DFT results

Task: estimate the EAM (force field) result for Pt3AgCu4 (Pmm2) (-3% uniaxial strain along [010]).
Answer: mean atomic volume 13.2 Å³/atom

Task: estimate the r2SCAN meta-GGA result for Ir3Cd7 (Im-3m) (-0.5% biaxial strain in the (111) plane).
Answer: mean atomic volume 21.0 Å³/atom

Q: What does PET-MAD-S 1.6+D3(BJ) (machine-learned potential) give for Sb2Ga2SSe5 (Cm) (+0.75% uniaxial strain along [001])?
A: The mean atomic volume is 24.2 Å³/atom.

Q: What does MACE-MPA-0 (machine-learned potential) give for Pt2Cu3Al5 (P4/mmm) (+1.2% uniaxial strain along [110])?
A: The mean atomic volume is 13.9 Å³/atom.